DFT results

## Ti2S3Se [P3m1]
rev-vdW-DF2 results
volume: 19.4 Å³/atom